Computed values

crystal, symmetry, functional, plasma energy ħω_p [eV], square root of the mean-square Fermi velocity [×10⁵ m/s], λ × ρ0 [×10⁻¹⁶ Ω m²], plasma frequency along the direction where it is lowest [eV], maximum Drude plasma frequency [eV], ρλ product along the best axis [×10⁻¹⁶ Ω m²]
LaCo2Ga3, Cmcm, DFT (r2SCAN), 1.63, 2.38, 47.9, 1.55, 1.73, 42.8
Sc6SnAs3P2, C2/m, DFT (r2SCAN), 2.87, 5.35, 33.3, 2.22, 3.39, 23.4
LaYRu, P2_1/c, DFT (r2SCAN), 1.60, 2.43, 50.7, 1.40, 1.87, 37.3
La2AgSi3, Imm2, DFT (r2SCAN), 3.22, 4.18, 22.2, 2.55, 3.82, 16.4
TiNi6Pd, P4/mmm, DFT (r2SCAN), 4.08, 2.57, 9.60, 3.95, 4.14, 9.58
USnN, P4/nmm, DFT (r2SCAN), 3.87, 4.99, 20.4, 1.38, 4.63, 14.9
Sc5O7, C2/m, DFT (r2SCAN), 2.47, 4.68, 38.4, 1.32, 3.67, 18.2
Nb4Rh5Ga, Pmmm, DFT (r2SCAN), 5.54, 5.08, 8.76, 3.82, 6.59, 6.37
K2PuZrS4, P2/m, DFT (r2SCAN), 1.39, 2.18, 62.8, 0.14, 1.89, 34.1
CuAg5, Cm, DFT (r2SCAN), 8.30, 12.5, 9.33, 8.05, 8.53, 8.95
NiGa3, Pnma, DFT (r2SCAN), 5.64, 8.08, 13.4, 5.46, 5.88, 12.6
Sr4ZnSi3, Pmm2, DFT (r2SCAN), 1.84, 3.32, 56.0, 0.41, 2.38, 36.1